Calculated properties

| formula | functional | volume added by the dopant [Å³] | energy left once the dopant is taken out [eV] | volume change left once the dopant is taken out, in size [Å³] |
|---|---|---|---|---|
| Si₀.₅Ge₀.₅ contacted by amorphous Ti₀.₅₀(Si,Ge)0.50 (wide sample 6) with the Si atom at site 1 of plane 4 (first neighbours: 1 Ge, 3 Si) replaced by Sb | r²SCAN | 10.9 | 0.0014 | 0.36 |
| B-doped a-Ti₀.₅₀Si₀.₅₀/Si contact sample 10 (dopant on Si site 1, layer 1, coordination: 1 Ti + 4 Si) | r²SCAN | -9.45 | 0.00061 | 0.15 |